First-principles data

Q: What does HSE06 hybrid DFT give for interstitial O near the a-HfO2/a-InGaZn4O7 interface (2.8 Å into the amorphous InGaZn4O7 from interface 1, bonded to 1 In + 1 O + 1 Zn at charge +1, bonded to 1 Ga + 3 Zn at charge -2) (remark: one site in one model; a metastable level; the glass itself may hold the carrier; the defect moves or rebonds away from this site; its depth differs with its charge; this method missed its lab check; includes rebonding)?
A: The vertical defect level above the valence band edge of amorphous InGaZn4O7, charge state -1 to -2 is 3.37 eV, the energy gained by relaxing the defect in charge state -2 from the geometry of charge state -1 is 1.68 eV and the configuration-coordinate difference ΔQ between the -1 and -2 charge states is 13.4 amu^½ Å.

Q: What does HSE06 hybrid DFT give for interstitial O near the interface of amorphous Al2O3 on amorphous InGaZn4O7 (1.4 Å into the amorphous Al2O3 from interface 2, bonded to 2 Al + 1 In at charge +1, bonded to 2 Al + 1 In at charge -2) (remark: one site in one model; the glass itself may hold the carrier; the defect moves or rebonds away from this site; this method missed its lab check; includes rebonding)?
A: The vertical defect level above the valence band edge of amorphous InGaZn4O7, charge state +1 to 0 is 2.71 eV, the energy gained by relaxing the defect in charge state 0 from the geometry of charge state +1 is 1.86 eV and the configuration-coordinate difference ΔQ between the +1 and 0 charge states is 5.1 amu^½ Å.